Simulation summary

Co (space group P63/mmc), cleavage through a sheet of Si on Co sites in the (0001) plane, 4.78 Si per nm² or 1 per 4 primitive cells of the plane, neutral cell, cut between atomic planes 1.98 Å apart by r2SCAN+rVV10 on rescaled PBEsol geometries (remark: not checked against measurements) -> relaxed work of separation (both faces together) 4.61 J/m²
Al (space group Fm-3m), cleavage on the (311) plane, cut between atomic planes 1.20 Å apart by r²SCAN (remark: not checked against measurements) -> relaxed work of separation (both faces together, in the 1×1 cell) 2.26 J/m², rigid work of separation (both faces together, unrelaxed) 2.30 J/m², peak traction (in rigid separation) 14.8 GPa, opening at the peak traction 0.6 Å, rigid work of separation per broken bond 0.27 eV
copper (space group Fm3̄m), cleavage along a (111) plane doped with Bi at Cu sites, Bi coverage 4.52 atoms nm⁻² or 1 per 4 primitive 1×1 cells, no net cell charge, cleavage through a 2.06 Å interlayer gap by PBEsol on rescaled r2SCAN geometries (remark: not checked against measurements; the guests by themselves already part the crystal) -> relaxed work of separation (both faces together) 1.041 J/m²